Calculated properties

an extra tungsten atom in a borosilicate glass with four B to 15 Si atoms (q = 0, ensemble mean over amorphous models, lowest-energy site in each) was studied in r²SCAN (remark: the glass is a bond-switching model), where its Bader charge of W equals 1.42 e and its net spin moment equals 1 μB. Within r²SCAN on r²SCAN+rVV10 geometries, a W atom (in C10H24N3W; bonded to 3 N, and to 3 O of the surface) of the adsorbed product of the step O-H* + W(NtBu)2(NMe2)2 → O-W(NtBu)2(NMe2)* + HNMe2 on hydroxylated α-Al₂O₃(0001) (15.3 bridging OH/nm²) (areal coverage of 0.73 per square nanometer) (remark: the product may have lower forms) is found to have a Bader charge of W (ground state) of 2.60 e, a Bader charge of W (with the core hole, counting its charge) of 2.37 e and an adsorbate's gain of Bader electrons with the core hole (which overstates the charge transfer) of 0.28. A surface W atom (bonded to H and 10 W, and to Si of the adsorbate; level with the adsorbate-free surface's top heavy atom; one of 3 alike) beside intact adsorbed SiH3(NiPr2) on clean W(110) (areal coverage of 0.88 per square nanometer) was studied in r²SCAN on r²SCAN+rVV10 geometries (remark: partly dissociated, with a bond stretched by over 18%; at best metastable, as a reacted form is lower), where its Bader charge of W (ground state) equals 0.15 e, its Bader charge of W (with the core hole, counting its charge) equals -0.48 e and its range of the initial-state W 4f7/2 shifts over the like atoms (highest less lowest) equals 0.12 eV. A W atom (bonded to 6 C) of intact adsorbed W(CO)6 on F-terminated m-HfO₂(1̄11) (18.3 F nm⁻²) (areal coverage of 0.76 per square nanometer) was studied in r²SCAN on r²SCAN+rVV10 geometries (remark: the surface is metastable, as it has a lower form; a bond of the surface opens), where its Bader charge of W (ground state) equals 1.58 e, its Bader charge of W (with the core hole, counting its charge) equals 1.32 e and its adsorbate's gain of Bader electrons with the core hole (which overstates the charge transfer) equals 0.06.